We ran PBEsol on In3AsSb2 (space group Imm2) ((001) plane strained biaxially by +0.75%) and found that its a-axis length is 4.547 angstrom, its lattice parameter b is 13.63 angstrom, its unit cell dimension c is 6.306 angstrom, its mass density is 5.632 g/cm3, its average nearest-neighbor distance ⟨dNN⟩ is 2.707 angstrom and its smallest first-neighbour distance of indium is 2.645 angstrom.

Measurements on NiSi2 (Fm-3m) find a = 5.41 Å (C1 (CaF2 type)) and a density of 4.84 g/cm³ (C1 (CaF2 type)). We ran PBE on fluorite-type nickel disilicide and found that its a-axis length is 5.446 angstrom, its mass density is 4.723 g/cm3 and its average nearest-neighbor distance ⟨dNN⟩ is 2.358 angstrom.

We ran PBE on TiTaNbCo9 (space group Amm2) (-4.5% uniaxial deformation along [001]) and found that its a-axis length is 3.689 angstrom, its lattice parameter b is 5.120 angstrom, its unit cell dimension c is 14.71 angstrom, its mass density is 10.18 g/cm3, its average nearest-neighbor distance ⟨dNN⟩ is 2.437 angstrom and its smallest first-neighbour distance of titanium is 2.428 angstrom.

When Sc5Al2N7 (space group R-3m) is calculated with PBE, the a-axis length is 3.114 angstrom, the unit cell dimension c is 53.34 angstrom, the mass density is 4.190 g/cm3, the average nearest-neighbor distance ⟨dNN⟩ is 2.193 angstrom, the smallest first-neighbour distance of nitrogen is 2.121 angstrom and the longest N bond length in the first coordination shell is 2.231 angstrom.

We ran LDA on Ta3Mo (space group P4/mmm) and found that its a-axis length is 4.551 angstrom, its unit cell dimension c is 3.221 angstrom, its mass density is 15.90 g/cm3, its average nearest-neighbor distance ⟨dNN⟩ is 2.788 angstrom, its smallest first-neighbour distance of molybdenum is 2.788 angstrom and its longest Mo bond length in the first coordination shell is 2.788 angstrom.

When WMoSe2Te2 (space group P-6m2) is calculated with rev-vdW-DF2, the a-axis length is 3.418 angstrom, the unit cell dimension c is 13.55 angstrom, the mass density is 8.390 g/cm3 and the average nearest-neighbor distance ⟨dNN⟩ is 2.643 angstrom.

When Y6ScInN8 (space group R-3m) ((10-10) plane strained biaxially by -2%) is calculated with PBEsol, the a-axis length is 3.408 angstrom, the unit cell dimension c is 64.43 angstrom, the mass density is 6.292 g/cm3, the average nearest-neighbor distance ⟨dNN⟩ is 2.345 angstrom, the smallest first-neighbour distance of yttrium is 2.342 angstrom and the longest Y bond length in the first coordination shell is 2.428 angstrom.

We ran r2SCAN on Hf3Si3N8 (space group C2) (at 20 GPa) and found that its a-axis length is 8.940 angstrom, its lattice parameter b is 7.155 angstrom, its unit cell dimension c is 6.499 angstrom, its mass density is 8.233 g/cm3, its average nearest-neighbor distance ⟨dNN⟩ is 1.768 angstrom and its smallest first-neighbour distance of nitrogen is 1.684 angstrom.

When TiRu2Al (space group P4/mmm) (+3% uniaxial deformation along [001]) is calculated with PBEsol, the a-axis length is 2.996 angstrom, the unit cell dimension c is 6.177 angstrom, the mass density is 8.298 g/cm3, the average nearest-neighbor distance ⟨dNN⟩ is 2.620 angstrom, the smallest first-neighbour distance of titanium is 2.625 angstrom and the longest Ti bond length in the first coordination shell is 2.625 angstrom.

When CdZn5O6 (space group Cm) (-0.8% uniaxial deformation along [001]) is calculated with PBEsol, the a-axis length is 12.13 angstrom, the lattice parameter b is 3.291 angstrom, the unit cell dimension c is 7.766 angstrom, the mass density is 5.931 g/cm3, the average nearest-neighbor distance ⟨dNN⟩ is 1.986 angstrom and the smallest first-neighbour distance of oxygen is 1.948 angstrom.

We ran PBE+D3(BJ) on AuBiCl4 (space group Cmmm) (at p = 6 GPa) and found that its a-axis length is 8.592 angstrom, its lattice parameter b is 8.962 angstrom, its unit cell dimension c is 3.910 angstrom, its mass density is 6.041 g/cm3, its average nearest-neighbor distance ⟨dNN⟩ is 2.592 angstrom and its smallest first-neighbour distance of gold is 2.574 angstrom.

Experimentally, LaH3 (Fm-3m) has a = 5.6 Å (BiF3 type (D03)) and a density of 5.36 g/cm³ (face-centred cubic). When cubic lanthanum trihydride is calculated with PBE, the a-axis length is 5.570 angstrom, the mass density is 5.454 g/cm3, the average nearest-neighbor distance ⟨dNN⟩ is 2.412 angstrom, the smallest first-neighbour distance of lanthanum is 2.412 angstrom and the longest La bond length in the first coordination shell is 2.412 angstrom.